{"formula": "Pb3S2Se", "sg": "P-3m1, #164", "xc": "SevenNet-0 (machine-learned potential)", "E_form [eV/atom]": -0.6}
{"formula": "ZrSi2N4", "sg": "Pm", "xc": "DFT (LDA)", "remark": "doubtful: it includes the strain energy of another functional's geometry", "E_form [eV/atom]": -1.3}
{"formula": "6H-SiC", "sg": "P63mc", "case": "started as P63mc (form 2)", "xc": "SevenNet-l3i5+D3(BJ) (machine-learned potential)", "E_form [eV/atom]": -0.3, "observed": "formation enthalpy -65.2 kJ/mol, or -0.338 eV/atom (6H, 298 K)"}
{"formula": "Sn2ZrTiO6", "sg": "P4/mmm", "xc": "rSCAN", "remark": "doubtful: it includes the strain energy of another functional's geometry", "E_form [eV/atom]": -2.5}